Computed values

TiCrN2 (P4/mmm) / WC / density of states within about 0.2 eV of the Fermi level 0.363 states/eV per atom / mean Fermi velocity 5.237 10⁵ m/s / spin polarisation near the Fermi level -9.03 % / largest spin moment on one atom 2.274 μB
SrZrAg2Ga2 (Imm2) / DFT (PBE) / lattice constant a 4.297 Å / lattice constant b 8.297 Å / lattice constant c 7.470 Å / density 6.659 g/cm³ / mean distance to the nearest neighbour 2.772 Å / shortest distance between two atoms 2.651 Å
ordered GaTe0.75S0.25 (P3m1), neutral S-site vacancy (V_S), relative to the pure elements, supercell of 32 atoms / PET-OMAD-S+D3(BJ) (machine-learned potential) / defect formation energy 3.22 eV
In2GaAs3 (100) (I-4m2), d_slab = 8.4 Å / PET-OMat-S (machine-learned potential) / surface energy 0.46 J/m2
aluminium antimonide (F-43m) / vdW-DF-C09 (remark: doubtful: it includes the strain energy of another functional's geometry) / energy of formation -0.14 eV/atom; vs observed: formation enthalpy = -50.2 kJ/mol (cubic, 298 K)
TaNbO5 (C2/m), neutral O vacancy (site 3 of 4), 28-atom cell, from the pure elements / DFT (PBE) / defect formation energy 4.81 eV
NbW2CN2 (P-6m2), (11-20) surface, 4.3 Å film / PET-MAD-S 1.6 (machine-learned potential) / surface energy 3.16 J/m2
MgCdCl2Br2 (Cm), sheet, 3 layers / PBE+D3(BJ) / cleavage energy 0.20 J/m2
15R-zinc monosulfide (11-20) (R3m), d_slab = 5.8 Å / DFT-LDA / ionization energy 6.24 eV; vs observed: ZnS (phase not stated): ionisation energy = 7.5 eV
Zr4PtZn (100) (C2/m), d_slab = 10.7 Å / DFT (PBE) (remark: doubtful: it includes the strain energy of another functional's geometry) / surface energy 2.23 J/m2
HfZr3CN3 (P3m1), F substituting for C, 1 in 4 / r2SCAN meta-GGA / substitution energy -2.72 eV
Hf5ZrGa2N2 (Cm) / r2SCAN meta-GGA (remark: doubtful: it includes the strain energy of another functional's geometry) / energy of formation -1.18 eV/atom
Pt6LiPd3 (Pm) / PET-OMat-S (machine-learned potential) / bulk modulus 190 GPa
Zr2TiN3 (P-3m1), substitutional Hf impurity at the Zr site (Hf_Zr), 1-in-8 replacement / DFT (PBE) / density of states within about 0.4 eV of the Fermi level 0.341 states/eV per atom
ordered Ga0.6Al0.4As0.2Sb0.8 (100) (Imm2), d_slab = 6.4 Å / DFT (PBEsol) (remark: doubtful: the cell's symmetry or starting geometry may have kept it from a lower structure) / mean distance to the nearest neighbour 2.598 Å / distance between the film's outermost nuclei 4.887 Å / shortest distance between two atoms 2.453 Å
CuAl7 (C2/m), Si substituting for Al (site 1 of 4), 1 in 21 / PBE+D4 (remark: doubtful: the cell isn't fully relaxed) / density of states within about 0.4 eV of the Fermi level 0.355 states/eV per atom